MoVF$_6$ (space group P4/mmm); HSE06; net magnetic moment μ: 0.62 μ_B/atom